Q: What does DD-PBE0 give for an H2O impurity (one molecule, intact or as two OH) in underdense amorphous InGaZnO4 (5.24 g/cm³) (at a site beside a void where it rests at charge 0 as two hydroxyls, with O bonded to Zn at 2.10 Å, Zn at 2.25 Å, In at 2.26 Å, and O bonded to Ga at 1.93 Å, Zn at 1.95 Å) (remark: a learned potential made the glass; not checked against measurements, and a related check on crystals missed; one site in one model)?
A: The energy change on splitting the molecule into two hydroxyl groups is -0.08 eV.